GeSe$_{3}$ in P$\bar{1}$ / r2SCAN+rVV10 / volume per atom: 29.5 Å^3/atom
LiY2ZrON3 in R3m / r2SCAN+rVV10 / mass density: 5.21 g/cm^3 / energy above the lowest-energy combination of other phases: 40 meV per atom / cohesive energy E$_{c}$: 6.38 eV per atom
AlVO$_{3}$ in R$\bar{3}$ / r2SCAN+U (remark: the magnetic order is undecided) / net magnetization: 0.00 μ_B/atom
Fe$_{7}$Ta$_{3}$O$_{18}$(10$\bar{1}$2) surface in P312 / r²SCAN (remark: may be polar) / surface energy: 1.12 J/m^2
Cs$_{4}$PtAu$_{2}$ in I$\bar{4}$2d / HSE06 / calculated minimum vertical gap between the valence and conduction bands: 2.10 eV / calculated band gap in the presence of spin-orbit coupling: 1.73 eV
MgNiFeSnSe4 in P21/m / r2SCAN+rVV10 / volume per atom: 22.1 Å^3/atom
Nb$_{3}$SbS$_{6}$ in Cm / r2SCAN+rVV10 / volume per atom: 22.3 Å^3/atom
RhSb in Pnma, no spin / r2SCAN+rVV10 / mass density: 9.90 g/cm^3 / cohesive energy E$_{c}$: 4.83 eV per atom / DOS(E$_{F}$): 0.416 per eV per atom [expt.: RhSb (Pnma): density 10.27 g/cm³ (X-ray)]
Sr$_{3}$VSb$_{3}$ in Cmme / r²SCAN / volume per atom: 35.0 Å^3/atom
CdBeSe$_{2}$ in I$\bar{4}$2d, light: 450, lifetime: 1, gap: HSE06, bands: semilocal / AMSET (on r2SCAN's bands) / electron mobility in the cell: 217.7 cm²/Vs / hole mobility μ$_{p}$ in the solar cell: 33.5 cm²/Vs
Li$_{2}$RuTaO$_{6}$ in Pc, u: 2.8, j: 0.0, bands: r2scan, kelvin: 600 / r2SCAN+DMFT on the frontier bands at 600 K with U = 2.8 eV and J = 0 eV, paramagnetic / long-lived local moment along one axis from paramagnetic DMFT on the frontier bands: 1 μB
Fe$_{2}$(P$_{2}$O$_{7}$)Cl$_{2}$ in P$\bar{3}$ / r²SCAN / net magnetization: 0.00 μ_B/atom
Tb2FeNiC2 in P42/mnm / r²SCAN / mass density: 8.14 g/cm^3 / DOS(E$_{F}$): 0.074 per eV per atom
Cr2SiBi in P4/nmm / r2SCAN+rVV10 / calculated E$_{g}$: 0.00 eV
Co$_{2}$PdGa$_{3}$ in P$\bar{3}$m1 / r²SCAN / mass density: 9.39 g/cm^3 / energy above the lowest-energy combination of other phases: 69 meV per atom / cohesive energy E$_{c}$: 3.95 eV per atom / DOS(E$_{F}$): 0.30 per eV per atom
Sr$_{2}$CaSbN in P4/mmm / HSE06 with spin-orbit coupling / calculated E$_{g}$: 0.70 eV